Computed values

Task: estimate the PET-OMAD-S (machine-learned potential) result for LaYO₃ (lanthanum yttrium oxide) (space group P3̄m1) ((0001) biaxial strain, ε = +0.8%).
Answer: E(ε) − E(0) 13.87 meV/atom and avg. in-plane stress (+ = tension) 0.844 GPa

Task: estimate the GFN1-xTB (tight binding) result for Bi₃SbSe₃Te₃ (space group Cm) (+3% biaxial (001) strain at constant perpendicular cell length).
Answer: E(ε) − E(0) 11.62 meV/atom and avg. in-plane stress (+ = tension) 1.933 GPa

Task: estimate the DFT (PBEsol) result for NaCuHfSe3 (space group Pnma) (+2.4% uniaxial strain along [001]).
Answer: E(ε) − E(0) 3.254 meV/atom and uniaxial tensile stress (negative in compression) 2.035 GPa

Task: estimate the EAM (force field) result for Mo₂W (space group Fmmm) ((100) biaxial strain, ε = -2%).
Answer: E(ε) − E(0) 21.03 meV/atom and avg. in-plane stress (+ = tension) -10.73 GPa